Calculated properties

When N on Ga's site in wurtzite GaN [P63mc] (charge -1, spin 1/2, about Cs symmetry, nucleus: N with 3 Ga at 1.85 to 1.86 Å, 2.65 Å from the atom with the most spin) is calculated with HSE06 hybrid DFT, the isotropic hyperfine parameter A_iso of ¹⁴N is 13.5 MHz, the ¹⁴N dipolar HFCC A_dip (A∥ = A_iso + 2A_dip) is 2.83 MHz, the ¹⁴N nuclear quadrupole coupling constant is -2.15 MHz, the EFG asymmetry parameter η is 0.23, the Voronoi spin population of the atom is 0.052 electrons and the atomic s spin population ρ_s (PAW sphere) is 0.005 electrons.
When Ge on N's site in beta-Si3N4 [P63/m] (charge -2, spin 1/2, on the N site with 3 Si at a mean 1.74 Å, about Cs symmetry, nucleus: N with 3 Si at 1.67 to 1.83 Å, 1.83 Å from the atom with the most spin, mean of 2 alike) is calculated with DD-PBE0 on HSE06 geometries (remark: this charge is never the stable one), the isotropic hyperfine parameter A_iso of ¹⁴N is 65.8 MHz, the ¹⁴N dipolar HFCC A_dip (A∥ = A_iso + 2A_dip) is 3.76 MHz, the ¹⁴N nuclear quadrupole coupling constant is -1.80 MHz and the Voronoi spin population of the atom is 0.101 electrons.
We ran r2SCAN on HSE06 geometries on a N vacancy defect (VN) in wurtzite AlN (charge -2, spin 1/2, about Cs symmetry, nucleus: N with 4 Al at 1.87 to 2.02 Å, 2.02 Å from the atom with the most spin, mean of 2 alike) (remark: in a test radical the isotropic part was over 25% off the all-electron value) and found that its isotropic hyperfine parameter A_iso of ¹⁴N is 10.9 MHz and its ¹⁴N dipolar HFCC A_dip (A∥ = A_iso + 2A_dip) is 1.09 MHz.